[r2SCAN] low-density amorphous structure of InGaZnO4 at 4.75 grams per cubic centimetre, O atom (bonded to 2 In and 1 Ga at 1.82 to 2.22 Å) (the higher in coupling of 2 such), defect-free, quenched sample 2 (remark: such values missed their lab check; a learned potential made the glass): ¹⁷O quadrupolar coupling constant C_Q = 5.41 MHz, asymmetry parameter of the nuclear quadrupole interaction = 0.53